We ran r2SCAN on tetragonal He2Ba2CuScO4 (space group P4/mmm) and found that its calculated electronic band gap is 2.48 eV.
We ran r2SCAN+rVV10 on monoclinic K2Sn2Se5 (space group C2/c) and found that its ΔE_f is -0.86 eV per atom.